When a lanthanum–niobium defect pair (La_Hf–Nb_Hf) in m-HfO₂ (charge +2, spin 1, about C1 symmetry, nucleus: Nb with 7 O at 1.87 to 2.27 Å, part of the defect, 7.77 Å from the atom with the most spin) is calculated with PBEsol on HSE06 geometries, the Voronoi spin population of the atom is 0.000 electrons.